DFT results

Ta2NiB2 (P4/mbm)
functional: r²SCAN
interband imaginary permittivity ε″ at 0.5 eV: 56
interband imaginary permittivity ε″ at 0.75 eV: 39
interband imaginary permittivity ε″ at 1 eV: 25
interband imaginary permittivity ε″ at 1.25 eV: 19
interband imaginary permittivity ε″ at 1.5 eV: 19
interband imaginary permittivity ε″ at 2 eV: 18

La3Zn2Ge (P-3m1)
functional: r²SCAN
interband imaginary permittivity ε″ at 0.5 eV: 27
interband imaginary permittivity ε″ at 0.75 eV: 36
interband imaginary permittivity ε″ at 1 eV: 31
interband imaginary permittivity ε″ at 1.25 eV: 35
interband imaginary permittivity ε″ at 1.5 eV: 32
interband imaginary permittivity ε″ at 2 eV: 21